{"formula": "C₂Mn₂Sc", "sg": "No. 70", "xc": "HSE12s", "calculated energy gap [eV]": 0.00}
{"formula": "BaH₂O₁₄P₄Si", "sg": "No. 2", "case": "N_O center (site 5 of 7), 7.14% N substitution", "xc": "LDA", "net spin magnetization integrated over the cell [μ_B]": 1, "maximum site-projected spin moment [μ_B]": 0.534}